[GAM] Ti3MoRh2 (space group P-3m1), (10-10) surface, 3.8 Å film: work function φ = 3.8 eV
[hybrid DFT (HSE06)] Sn3Se4 (space group R-3m, rhombohedral), two-dimensional structure, 1-layer slab (remark: doubtful): work function φ = 5.2 eV
[hybrid DFT (HSE06)] ScNiGa2 (space group Cmcm), (010) surface, 9.5 Å film: work function φ = 3.4 eV
[DFT (r2SCAN)] Hf2Ta2C3 (space group R3m), (11-20) surface, 6.4 Å film: work function φ = 3.4 eV
[HISS+SOC] NaCa3Bi2H (space group Immm, orthorhombic), (100) surface, 11.5 Å slab: work function φ = 3.3 eV
[DFT-PBEsol] Ti2CoGa3 (space group P6_3/mmc, hexagonal), (10-10) surface, 13.0 Å slab: work function φ = 4.0 eV
[vdW-DF3-opt1] Ta3V2Mo3 (space group Immm, orthorhombic), (010) surface, 11.2 Å slab: work function φ = 4.9 eV
[hybrid DFT (HSE06)] BaPtGa (space group P4/nmm, tetragonal), (100) surface, 6.9 Å slab: work function φ = 2.8 eV